Computed values

forsterite (Mg2SiO4) by r2SCAN (remark: no self-trapped carrier was found) => energy gain on self-trapping of an excess electron 0.00 eV
Ni8Cu6Sb5 in I-4 by r2SCAN => crystal density 9.39 g cm⁻³, decomposition energy (negative if stable) 76 meV/atom, cohesion energy 3.92 eV atom⁻¹, density of states at the Fermi energy 0.40 per eV per atom
LiBTeO5 in Cc by r2SCAN => r2SCAN electronic dielectric constant 3.51
(110) ZnBeTe2 surface in Pna21 by r2SCAN => surface energy γ 0.33 J/m2
K2BaSiTe4 in P-421c by r²SCAN+rVV10 => crystal density 4.34 g cm⁻³, decomposition energy (negative if stable) 19 meV/atom, cohesion energy 3.45 eV atom⁻¹
Ba2GaSbO6 in Fm-3m by a fit to the RPA's screening (on r²SCAN's bands) => screening wave vector 1.45 Å⁻¹
Pd5Au3InSn in C2/m by r2SCAN => total magnetic moment per atom 0.00 Bohr magnetons per atom
(311) Mg2RhB6 surface in Pbam by r2SCAN => E_vac − EF 4.31 eV
(10-13) BaPd2Sn surface in P63/mmc by r2SCAN => E_vac − EF 3.28 eV
Ca4Fe6Ni5 in P-62m by r2SCAN => compression modulus 73 GPa
(11-20) Y3Ni3Ir surface in R-3, spin polarization neglected by r2SCAN => E_vac − EF 3.26 eV
NaBa2La2Zn12 in I4/mmm by r²SCAN+rVV10 => crystal density 5.65 g cm⁻³, decomposition energy (negative if stable) 12 meV/atom, cohesion energy 2.30 eV atom⁻¹, density of states at the Fermi energy 0.58 per eV per atom